{"compound": "Si(111), with one H on each top Si atom", "system": "etch step (*Si)GeH2Cl + H2O(g) → *SiH + GeH2Cl(OH)(g) (H2O breaking the last Ge-Si back bond), 1.15 nm² cell", "method": "rev-vdW-DF2//r2SCAN+rVV10", "remark": "not checked against measurements", "adsorption energy before reaction (negative if bound) [eV]": -0.23, "reaction energy (from the separated reactants to the separated products) [eV]": 0.31, "reaction energy (from the separated reactants to the adsorbed products, before desorption) [eV]": 0.12, "desorption energy of the gaseous product [eV]": 0.19}
{"compound": "HfZrO₄ (hafnium zirconium oxide)", "space_group": "Pc, No. 7", "system": "N-on-O substitution (NO), O site, CN = 2 Hf + 1 Zr, ⟨d⟩ = 2.11 Å, M = 0 μB (q = +1) and 1 μB (q = 0)", "method": "DFT (r2SCAN)", "remark": "a lower electronic state was found; one charge is never the lowest (negative U); such values missed their lab check", "relaxation energy (charge +1, from the geometry of charge 0) [eV]": 1.55}
{"compound": "clean amorphous HfO₂ surface", "system": "C atom (in C3H9Si; bonded to 3 H and Si; C-Si 1.90 Å) of reacted SiMe3Cl (split into C3H9Si (on O) and Cl (on Hf)), adsorbed at an areal density of 0.84/nm²", "method": "r2SCAN ΔSCF on r2SCAN+rVV10 geometries", "remark": "not checked against measurements; one small patch, and a learned potential made the glass; other products may be lower", "core-level C 1s binding-energy shift (relative to C bonded to 3 H and Si in gaseous SiMe3Cl) [eV]": -0.59, "initial-state part of the C 1s shift (relative to C bonded to 3 H and Si in gaseous SiMe3Cl) [eV]": 0.82, "final-state (screening) part of the C 1s shift (relative to C bonded to 3 H and Si in gaseous SiMe3Cl) [eV]": -1.41}
{"compound": "amorphous indium-gallium oxide (3:1 In:Ga)", "system": "H atom (of a hydroxyl; nearest O at 0.979 and 1.98 Å; its O has In at 2.16 Å (which has 5 O), In at 2.36 Å (7 O), In at 2.47 Å (6 O)) at interstitial H (charge +1; as a hydroxyl; nearest metals In at 2.7 Å, In at 2.7 Å, In at 2.8 Å, In at 2.9 Å and In at 3.0 Å)", "method": "LAK on r2SCAN geometries", "remark": "such values missed their lab check, which had only other elements; a learned potential made the glass; includes a lasting rearrangement of the glass", "quadrupole coupling C_Q of ²H [MHz]": 0.251, "field-gradient asymmetry η": 0.05}
{"compound": "gas-phase protonolysis Al(CH₃CH(CH₃)O)(CH₃)₂ + HBr → Al(CH₃)₂Br + CH₃CH(CH₃)OH", "method": "PBE0-D3(BJ)//ωB97X-D3(BJ)", "reaction enthalpy at 298 K [kJ/mol]": -32.8}
{"compound": "reaction Cu(P(CH3)3)(Cp)* → Cu(cyclo[CCHCHCHCH])(P(CH3)3)* + H* on Al/Cu-terminated θ-CuAl2(101)", "method": "harmonic transition-state theory on rev-vdW-DF2", "remark": "this method missed its lab check on barriers; a bond is so stretched that an adsorbate may be little more than its pieces", "log10 of the forward rate constant in s⁻¹ (200 °C)": 2.0, "log10 of the forward rate constant in s⁻¹ (300 °C)": 3.9, "log10 of the forward rate constant in s⁻¹ (400 °C)": 5.2}
{"compound": "amorphous multicomponent oxide with In, Ga and Zn cations in a mole ratio of 1:2:1", "system": "O atom (neighbours Ga at 1.83 Å (which has 4 O), Ga at 1.85 Å (5 O), Zn at 1.97 Å (4 O), Ga at 2.31 Å (4 O); 3.03 Å from the defect) at an O vacancy (charge 0; the missing O was bonded to 1 In and 2 Ga; nearest metals Ga at 1.5 Å, Ga at 1.6 Å, In at 2.3 Å, Zn at 2.9 Å and Zn at 2.9 Å), 1 eV broadening applied, energy calibrant: measured ZnO peak", "method": "r2SCAN with half a core hole", "remark": "such values missed their lab check; a learned potential made the glass", "onset of the O K-edge absorption (where the cross-section reaches 0.25 Mb) [eV]": 532.91, "centroid of the O K-edge absorption (over 528 to 548 eV) [eV]": 539.68, "peak energy of the O K-edge absorption (1st of 3 peaks) [eV]": 536.6, "peak energy of the O K-edge absorption (2nd of 3 peaks) [eV]": 539.6, "peak energy of the O K-edge absorption (3rd of 3 peaks) [eV]": 543.8}
{"compound": "amorphous multicomponent oxide with In, Ga and Zn cations in a mole ratio of 1:1:2", "system": "Zn atom (neighbours O at 1.88, 1.89 and 1.95 Å; nearest metal In at 2.95 Å; 2.12 Å from the defect) at an O vacancy (charge +2; the missing O was bonded to 1 Ga and 3 Zn; nearest metals Zn at 2.1 Å, Zn at 2.3 Å, Ga at 2.9 Å, Zn at 2.9 Å and Zn at 3.4 Å)", "method": "LAK on r2SCAN geometries", "remark": "such values missed their lab check; a learned potential made the glass", "quadrupole coupling C_Q of ⁶⁷Zn [MHz]": 50.1, "field-gradient asymmetry η": 0.41}
{"compound": "elementary step Ti(CH₂)Cl₃* → TiCl₃* + CH₂* over Si/Ti-terminated C54-TiSi₂(131) with lattice axes ordered a < b < c", "method": "r2SCAN+rVV10//rev-vdW-DF2", "remark": "this method puts whole depositions too far uphill", "reaction energy (each species adsorbed separately) [eV]": -0.63}
{"compound": "amorphous Ga-Zn oxide (Ga:Zn = 1:5)", "system": "O atom (bonded to 4 Zn; 3.55 Å from the defect) at an O vacancy (charge 0; the missing O was bonded to 1 Ga and 3 Zn; nearest metals Zn at 1.6 Å, Ga at 1.6 Å, Zn at 2.4 Å, Zn at 2.4 Å and Ga at 3.2 Å)", "method": "DFT (r2SCAN)", "remark": "such values missed their lab check; a learned potential made the glass", "quadrupole coupling C_Q of ¹⁷O [MHz]": 2.02, "field-gradient asymmetry η": 0.55}
{"compound": "amorphous indium-gallium oxide (1:5 In:Ga)", "system": "O atom (bonded to 3 Ga at 1.84 to 1.91 Å), quenched structure 4, no defects", "method": "LAK on r2SCAN geometries", "remark": "such values missed their lab check; a learned potential made the glass", "quadrupole coupling C_Q of ¹⁷O [MHz]": 5.64}
{"compound": "Ni2Al3", "space_group": "P-3m1", "system": "Cl trapped at a vacancy of Ni, Cl next to 4 Al", "method": "DFT (r2SCAN)", "remark": "not checked against measurements; the lowest interstitial has a host atom off its site, which may take a high barrier to reach; in the undisturbed crystal it would dissolve less, bind to vacancies much more strongly and perhaps move faster", "binding energy of interstitial Cl to the vacancy (positive if they attract, without zero-point energy) [eV]": 1.50, "binding energy of interstitial Cl to the vacancy (positive if they attract, with zero-point energy) [eV]": 1.50}